Calculated properties

HSE06 ΔSCF predicts that a Ga atom (bonded to 3 N at 1.98 to 2.01 Å and 1 Si at 2.52 Å; 0.0 Å from the defect's centre; 0.5 Å into the GaN from the interface at the Ga face (0001) of GaN) at a Ga dangling bond (backed by three N) (charge -1; 0.5 Å into the GaN from the interface at the Ga face (0001) of GaN) in a stack of Si3N4 on polar-face GaN (remark: atoms' shifts narrowly missed their lab check; one small model of the interface; the defect has rebonded away from its first site) has a Ga 2p BE shift vs. the same atom without the defect of -0.43 eV.
ωB97M-V//PBE0-D3(BJ) gives the gas-phase reaction AlCl3 → AlCl2 + Cl (remark: not checked against measurements) a reaction enthalpy Δ_rH at T = 298 K of 487.8 kJ/mol.
PBE0-D3(BJ) predicts that gaseous [BHCl2]2 has a permanent dipole moment of 0.00 D, a HOMO energy level of -9.05 eV, a calculated frontier orbital energy gap of 7.54 eV, a zero-point energy (ZPE) of 89.4 kJ/mol, a standard entropy S° at 298 K of 353 J/(mol K) and a strongest IR band position (harmonic) of 1608 cm⁻¹.
PW6B95-D3(BJ)//ωB97X-D3(BJ) gives an oxidative-addition intermediate for Ni(PF3)3(g) + H2(g) → NiH2(PF3)3(g) (singlet, with both the reactant and the product bonds) (remark: not checked against measurements) a relative enthalpy ΔH at 298 K (isolated reactants taken as zero) of -38.3 kJ/mol.
rev-vdW-DF2 predicts that the band of the Si-H stretch of SiH3 bonded to Ge (one mode per cell) at the reacting site before the step SiH3* → SiH* + H2(g) (at two bonded surface atoms (Ge-SiH3 and Ge-H)) on otherwise H-passivated (110) surface of Ge (cell area 1.4 nm²) (remark: not checked against measurements) has an infrared intensity I_⊥ (per cell, field perpendicular to the surface plane) of 0.1 km/mol.
r²SCAN+rVV10 gives a Br atom (bonded to Ti; one of 4 alike) of intact adsorbed TiBr4 on low-cristobalite SiO2 (101) facet terminated by single silanols at 4.9/nm² (0.61 nm⁻² coverage) a Br–Ti bond length of 2.35 Å and a vertical position with respect to the top non-H surface atom prior to adsorption of 2.0 Å.
r²SCAN+rVV10//rev-vdW-DF2 predicts that the loss of one H atom from adsorbed CH3C(CH2)CH3 to the Mo(110) surface, leaving CH3C(CH)CH3* and H* (remark: the same calculation in rev-vdW-DF2 missed its lab check) has an E_a from the adsorbed reactant of 0.54 eV and a transition-state level on the energy profile, with the gas-phase reactant as zero of -1.27 eV.
DFT-r2SCAN gives an In atom (bonded to 5 O; to 6 O without the defect; 2.70 Å from the defect) at an O vacancy (charge +2; the missing O was bonded to 3 In; nearest metals In at 2.3 Å, In at 2.6 Å, In at 2.7 Å, Ga at 2.8 Å and Ga at 3.1 Å) in amorphous InGaZnO4 (cooled at 3 K/ps) (remark: such values missed their lab check, which had only other elements; a learned potential made the glass) a ¹¹⁵In quadrupole coupling C_Q (eQV_zz/h) of -167 MHz and an asymmetry parameter of the nuclear quadrupole interaction of 0.77.